When a neutral Hg vacancy (site 7 of 7) in Hg7Se2Te5 in Cm (42-atom cell) is calculated with HSE, the calculated ε(lowest unoccupied) − ε(highest occupied) is 0.000 eV. When the (100) surface of Ca2AsH in P4/nmm (8.7 Å film) is calculated with GGA-PBEsol, the CBM depth below vacuum is 1.74 eV. We ran GGA-PBEsol on zinc substituting for magnesium (site 5 of 5) in monoclinic InMg5 in C2 (1 out of 50) and found that its average DOS within approximately ±0.4 eV of the Fermi level is 0.406 states/eV per atom. We ran GGA-PBEsol on monoclinic IrV9(010) in C2/m (6.3 Å thick) and found that its surface energy γ is 2.97 J/m^2. When a (11-20) film of NiSi2Sr (slab thickness of about 10 Å, indexed in the ordered cell, Ni atoms nearest the surface replaced with Pt) is calculated with vdW-DF2 (remark: doubtful), the average DOS within approximately ±0.2 eV of the Fermi level is 0.400 states/eV per atom. When hexagonal BaBi3Ti in P6_3/mmc is calculated with r²SCAN, the formation energy per atom is -0.54 eV per atom. We ran HSE on monoclinic Co2MnTi8W in C2/m and found that its formation energy per atom is 0.07 eV per atom. When tetragonal AuBa2P in I4/mmm is calculated with GGA-PBEsol, the shear modulus (VRH average) is 25.14 GPa, the Hill-averaged Young's modulus is 63.33 GPa, the elastic stiffness constant C11 is 76.18 GPa, the elastic stiffness constant C12 is 31.58 GPa, the elastic stiffness constant C13 is 23.84 GPa and the elastic stiffness constant C33 is 84.07 GPa. When bromine substituting for fluorine in cubic F3Sc (1 out of 24) is calculated with M06-SX, the calculated widest DOS gap near the Fermi level EF is 6.649 eV and the calculated ε(lowest unoccupied) − ε(highest occupied) is 6.649 eV. When the (100) surface of Pd6CuAl2 in Fmmm (6.0 Å film) is calculated with r²SCAN (remark: doubtful), the average DOS within approximately ±0.2 eV of the Fermi level is 0.361 states/eV per atom. We ran HSE on the (11-20) surface of CdHg2ZnS4 in P3m1 (6.1 Å film) and found that its mean nearest-neighbour distance is 2.412 angstrom, its slab thickness d between the centres of the outermost atoms is 4.518 angstrom and its smallest interatomic separation is 2.268 angstrom. When the (010) surface of Zr6IrCu5 in Cmmm (6.8 Å film) is calculated with r²SCAN+SOC, the work function Φ is 3.72 eV. When scandium substituting for molybdenum (site 1 of 2) in trigonal Mo2S8TiV in P3m1 (1 out of 6) is calculated with r²SCAN+D3(BJ), the cell parameter a is 3.249 angstrom, the lattice parameter c is 24.15 angstrom, the average bond length at the dopant site (6 nearest neighbors) is 2.528 angstrom and the relative variation of the volume per atom is 1.787 %. We ran GGA-PBEsol on orthorhombic Ge6NbTi2(001) in C222 (6.7 Å thick) and found that its work function Φ is 4.18 eV. We ran r²SCAN on tetragonal InNi2Pu2 in P4/mbm (remark: not the ground state) and found that its average DOS within approximately ±0.2 eV of the Fermi level is 3.050 states/eV per atom, its electron spin polarization in an energy window around EF is 82.66 % and its maximum atom-resolved spin moment is 5.262 μ_B. When undoped BaO3Ti (P4mm) is measured, the band gap is 3.1 eV (single crystal). We ran HSE on silicon substituting for oxygen in rhombohedral BaO3Ti (1 out of 21) and found that its calculated widest DOS gap near the Fermi level EF is 1.842 eV, its calculated ε(lowest unoccupied) − ε(highest occupied) is 1.842 eV, its net spin magnetic moment per cell is 2 μ_B and its maximum atom-resolved spin moment is 0.722 μ_B.